{"compound": "baddeleyite (ZrO₂)", "system": "point defect As_O, charge 0, spin 1/2, on the O site with 3 Zr at a mean 2.09 Å, about C1 symmetry, nucleus: Zr with 6 O at 2.03 to 2.27 Å and 1 As at 2.83 Å, 2.83 Å from the atom with the most spin", "method": "r2SCAN on HSE06 geometries", "remark": "this charge is never the stable one; the isotropic part lacks core polarization; in a test radical the isotropic part was over 25% off the all-electron value", "⁹¹Zr dipolar hyperfine term T (A∥ = a_iso + 2T) [MHz]": -3.26}